Computed values

| Formula | Space group | System | Functional | Remark | Result |
|---|---|---|---|---|---|
| Fm-3m Ag(100)/Pbcn MgTe2O5(010) stack | - | - | r²SCAN+rVV10 with HSE06 band edges | this method failed a lab check: a barrier's change between two metals on one substrate | φBn 1.00 eV; φBp 2.27 eV |
| Ir(111)–NaCl(001) (rock salt structure) interface | - | - | r²SCAN+rVV10 | this method failed a lab check: a work of adhesion's change between two substrates | W_sep 0.480 J/m^2; effective work of adhesion min(W_sep, 2γ_metal) 0.475 J/m^2; contact angle 147 degrees |
| orthorhombic BaSnS3 | Pnma, #62 | - | an estimate of the branch point (r²SCAN+rVV10) | - | charge neutrality level (CNL) measured from the top of the valence band 1.14 eV |
| RhGe on a SiGe(100) substrate | - | - | r2SCAN | - | interfacial energy 0.918 J/m^2 |
| Im-3m Nb(110)/Pmc21 ScAlN2(010) [wurtzite (10-10)] interface, fit 4 | - | - | r²SCAN+rVV10 | this method failed a lab check: work of separation | W_sep 2.44 J/m^2 |
| P63/m Nb3Se4(10-10) on P-4m2 InGaAs2(100) [zincblende (110)] | - | - | r²SCAN+rVV10 | - | shortest interatomic distance across the interface 2.55 Å; potential step due to the interface dipole -0.871 eV |
| Fd-3m C(110)/F-43m YNiSb(110) interface | - | - | r²SCAN+rVV10 | - | shortest interatomic distance across the interface 2.09 Å |
| single-layer TiS3/Ru(0001) interface | - | - | r²SCAN+rVV10 | the sheet didn't stay whole | unrelaxed work of separation W_sep 2.92 J/m^2; interfacial spacing 2.16 Å; contact work function 5.25 eV; VL shift on addition of the two-dimensional layer -0.313 eV |
| R-3m YOF(01-12)/Fm-3m LiI(111) heterostructure, fit 2 | - | - | r²SCAN+rVV10 with HSE06 band edges | - | VBO (YOF − LiI) -2.68 eV; CBO (YOF − LiI) -0.980 eV |
| P-43m Cu3TaS4(100)/I41/a SrWO4(001) heterostructure | - | - | r²SCAN+rVV10 with HSE06 band edges | - | VBO (Cu3TaS4 − SrWO4) 2.91 eV; CBO (Cu3TaS4 − SrWO4) -0.189 eV |
| Cu3Au(111)–Na2O(111) (antifluorite structure) interface | - | - | r²SCAN+rVV10 | - | interfacial separation 2.87 Å |
| single-layer SnO/Cr(110) interface | - | - | r²SCAN+rVV10 with HSE06 band edges | this method failed a lab check: a barrier's change between two contacts, against spectra | φBn 1.65 eV; φBp 2.33 eV |
| Fm-3m NaF(100)/Fd-3m Si(110) heterostructure, fit 2 | - | - | r²SCAN+rVV10 with HSE06 band edges | - | VBO (NaF − Si) -4.94 eV; CBO (NaF − Si) 2.78 eV |
| orthorhombic Ca2SnO4 | Pbam, #55 | - | derived from HSE06 and from an estimate of the branch point (r²SCAN) | - | shifted charge neutrality level (CNL) relative to the CBM -0.975 eV |
| Fm-3m NbN(100)/R-3m CaGa2As2(11-20) stack | - | - | r²SCAN+rVV10 with HSE06 band edges | this method failed a lab check: a barrier's change between two metals on one substrate | φBn 0.833 eV; φBp -0.430 eV |
| Fm-3m VN(100)/I4/mmm Na4OI2(001) interface | - | - | r²SCAN+rVV10 | - | shortest interatomic distance across the interface 3.14 Å; potential step due to the interface dipole 0.426 eV |
| P63mc GaN(11-20)/Pmc21 InGaN2(010) [wurtzite (10-10)] heterostructure | - | - | r²SCAN+rVV10 with HSE06 band edges | - | VBO (GaN − InGaN2) -0.258 eV; CBO (GaN − InGaN2) 1.35 eV |
| Pnma TiSi(110) on P63/mmc Ru2B3(10-10) | - | - | r²SCAN+rVV10 | - | W_sep 3.47 J/m^2; shortest interatomic distance across the interface 2.01 Å; contact potential difference -0.964 eV |
| Fm-3m BaS(100)/P63/mmc BN(0001) interface | - | - | r²SCAN+rVV10 | - | W_sep 0.332 J/m^2; shortest interatomic distance across the interface 3.49 Å; potential step due to the interface dipole 0.222 eV |
| Pmn21 AgCu2PS4(110)/4H SiC(10-10) interface | - | - | r²SCAN+rVV10 | - | W_sep 1.48 J/m^2; shortest interatomic distance across the interface 1.92 Å; potential step due to the interface dipole -0.292 eV |
| LaSi on an AlSb(001) substrate | - | - | r2SCAN | - | interfacial energy -0.341 J/m^2 |
| P-3m1 Ag2BaS2(0001) on C2/c ZrMo2O8(20-1) | - | - | r²SCAN+rVV10 | - | W_sep 0.570 J/m^2; shortest interatomic distance across the interface 2.45 Å; potential step due to the interface dipole -1.24 eV |
| alpha-Ta2C | P-3m1 | partner: MgO(001), face: (0 0 1) | r²SCAN+rVV10 | - | W_adh with MgO(001) (DFT, r²SCAN+rVV10) 0.97 J/m^2 |
| I4/mmm Ca4P2O(001)/I4/mmm Rb2CaH4(001) heterostructure | - | - | r²SCAN+rVV10 with HSE06 band edges | - | VBO (Ca4P2O − Rb2CaH4) 2.15 eV; CBO (Ca4P2O − Rb2CaH4) -0.238 eV |